Simulation summary

With B3LYP-D4/C-PCM with no outer waters, we obtain for the TeCl6²⁻ ion in water solution (octahedral, singlet) a zero-point vibrational energy of 13.0 kJ mol⁻¹, a harmonic symmetric stretching wavenumber ν_s(Te–ligand) of 261 1/cm and a tellurium coordination number (CN) of 6.

Calculations on the TaF7²⁻ ion in water solution (capped trigonal prismatic, singlet) with B3LYP-D4/C-PCM with no outer waters yield a zero-point vibrational energy of 36.0 kJ mol⁻¹, a harmonic symmetric stretching wavenumber ν_s(Ta–ligand) of 604 1/cm and a tantalum coordination number (CN) of 7.

Calculations on aqueous [IrCl6]²⁻ (octahedral, doublet) with B3LYP-D4/C-PCM with no outer waters yield a zero-point vibrational energy of 17.1 kJ mol⁻¹, a harmonic symmetric stretching wavenumber ν_s(Ir–ligand) of 323 1/cm and an iridium coordination number (CN) of 6.

With B3LYP-D4/C-PCM with no outer waters, we obtain for the CuF3²⁻ ion in water solution (distorted T-shaped, singlet) a zero-point vibrational energy of 8.4 kJ mol⁻¹, a harmonic symmetric stretching wavenumber ν_s(Cu–ligand) of 377 1/cm and a copper coordination number (CN) of 3.

With B3LYP-D4/C-PCM with no outer waters, we obtain for aqueous [RuO4]⁻ (tetrahedral, doublet) a zero-point vibrational energy of 28.2 kJ mol⁻¹, a harmonic symmetric stretching wavenumber ν_s(Ru–ligand) of 905 1/cm and a ruthenium coordination number (CN) of 4.

Calculations on [MnO4]⁻ in aqueous solution (tetrahedral, singlet) with B3LYP-D4/C-PCM with no outer waters yield a zero-point vibrational energy of 34.2 kJ mol⁻¹, a harmonic symmetric stretching wavenumber ν_s(Mn–ligand) of 937 1/cm and a manganese coordination number (CN) of 4.

With B3LYP-D4/C-PCM with no outer waters, we obtain for [Fe(C2O4)3]3- (solvent: water) (distorted octahedral, sextet, ligand bound by 6 carboxyl O; ligand, in any protonation state: oxalate) a zero-point vibrational energy of 205.8 kJ mol⁻¹ and an iron coordination number (CN) of 6.

With B3LYP-D4/C-PCM with no outer waters, we obtain for the MnF4²⁻ ion in water solution (tetrahedral, sextet) a zero-point vibrational energy of 12.0 kJ mol⁻¹, a harmonic symmetric stretching wavenumber ν_s(Mn–ligand) of 404 1/cm and a manganese coordination number (CN) of 4.

Calculations on CH3O3S⁻ dissolved in water (singlet; ligand, in any protonation state: methanesulfonate) with B3LYP-D4/C-PCM with no outer waters yield a zero-point vibrational energy of 131.2 kJ mol⁻¹.

Calculations on [PbCl3]⁻ in aqueous solution (trigonal pyramidal, singlet) with B3LYP-D4/C-PCM with no outer waters yield a zero-point vibrational energy of 4.8 kJ mol⁻¹, a harmonic symmetric stretching wavenumber ν_s(Pb–ligand) of 210 1/cm and a lead coordination number (CN) of 3.

Calculations on the ZrCl6²⁻ ion in water solution (octahedral, singlet) with B3LYP-D4/C-PCM with no outer waters yield a zero-point vibrational energy of 15.8 kJ mol⁻¹, a harmonic symmetric stretching wavenumber ν_s(Zr–ligand) of 305 1/cm and a zirconium coordination number (CN) of 6.

With B3LYP-D4/C-PCM with no outer waters, we obtain for aqueous [AuI3]²⁻ (trigonal planar, singlet) a zero-point vibrational energy of 2.3 kJ mol⁻¹, a harmonic symmetric stretching wavenumber ν_s(Au–ligand) of 111 1/cm and a gold coordination number (CN) of 3.

With B3LYP-D4/C-PCM with no outer waters, we obtain for [YF6]3- (solvent: water) (octahedral, singlet) a zero-point vibrational energy of 19.9 kJ mol⁻¹, a harmonic symmetric stretching wavenumber ν_s(Y–ligand) of 413 1/cm and an yttrium coordination number (CN) of 6.

Calculations on [CuF2]⁻ in aqueous solution (linear, singlet) with B3LYP-D4/C-PCM with no outer waters yield a zero-point vibrational energy of 7.8 kJ mol⁻¹, a harmonic symmetric stretching wavenumber ν_s(Cu–ligand) of 438 1/cm and a copper coordination number (CN) of 2.

Calculations on aqueous [MoF6]²⁻ (octahedral, triplet) with B3LYP-D4/C-PCM with no outer waters yield a zero-point vibrational energy of 24.1 kJ mol⁻¹, a harmonic symmetric stretching wavenumber ν_s(Mo–ligand) of 568 1/cm and a molybdenum coordination number (CN) of 6.

With B3LYP-D4/C-PCM with no outer waters, we obtain for [SnCl3]⁻ in aqueous solution (trigonal pyramidal, singlet) a zero-point vibrational energy of 5.8 kJ mol⁻¹, a harmonic symmetric stretching wavenumber ν_s(Sn–ligand) of 247 1/cm and a tin coordination number (CN) of 3.

Calculations on [TeOF5]⁻ in aqueous solution (octahedral, singlet) with B3LYP-D4/C-PCM with no outer waters yield a zero-point vibrational energy of 34.1 kJ mol⁻¹ and a tellurium coordination number (CN) of 6.

With B3LYP-D4/C-PCM with no outer waters, we obtain for [AgI2]⁻ in aqueous solution (linear, singlet) a zero-point vibrational energy of 2.4 kJ mol⁻¹, a harmonic symmetric stretching wavenumber ν_s(Ag–ligand) of 113 1/cm and a silver coordination number (CN) of 2.

With B3LYP-D4/C-PCM with no outer waters, we obtain for aqueous [Fe(CN)6]⁴⁻ (octahedral, singlet, ligand bound by 6 C; ligand, in any protonation state: cyanide) a zero-point vibrational energy of 129.1 kJ mol⁻¹ and an iron coordination number (CN) of 6.